Calculated properties

- monoclinic SnCo<sub>2</sub>Se<sub>3</sub>S (#8): PBE, unrelaxed avg. AM spin splitting (DFT-PBE) 0.037 eV, largest altermagnetic splitting between spin-up and spin-down bands in PBE 0.17 eV, max. site magmom (PBE) 1.88 Bohr magnetons